First-principles data

Br8CuKY2 (space group P-1) / r2SCAN+rVV10 / centroid of the occupied Br 4p PDOS (E_VBM = 0) -3.01 eV
Rb2CeBr4Cl2 (space group C2/m) / HSE06 / computed smallest valence-to-conduction band separation at the same k-point 2.65 eV / bandgap calculated with spin–orbit coupling (SOC) 2.50 eV
Br6Rb3Sn (space group R-3) / r2SCAN+rVV10 / distance to the convex hull 48 meV/atom / cohesive energy of the solid 3.00 eV per atom / crystallographic density D_x 3.71 g/cm³ / formation enthalpy with spin-orbit coupling -1.510 eV per atom
LaAcNb2O8 (space group I-4) / HSE06 / computed E_gap 5.83 eV
AuNiS2 (space group P6_3/mmc) / r²SCAN / nickel 3d density of states at the Fermi energy per eV per nickel atom 0.46 / gold 5d density of states at the Fermi energy per eV per gold atom 0.11 / sulfur 3p density of states at the Fermi energy per eV per sulfur atom 0.38
chantalite (Al2CaH4O8Si) / r²SCAN / m* of holes parallel to the (001) plane 6.2 m_0 / hole effective mass along the c axis 18 m_0
AgScZr2 (space group Cm) / r²SCAN / zz component of the Sc electric-field-gradient tensor in its principal axis system -1.85 ×10²¹ V/m² / EFG asymmetry parameter η at the Sc site 0.14 / Sc NQCC (absolute value) 9.83 MHz / frequency of the uppermost Sc NQR line 2.10 MHz / zz component of the Ag electric-field-gradient tensor in its principal axis system -7.63 ×10²¹ V/m² / EFG asymmetry parameter η at the Ag site 0.22
Al2GaRh (space group Cmcm) / r²SCAN / real part of the dielectric constant at a wavelength of 633 nm 4.7 / imaginary permittivity ε″ at 633 nm 23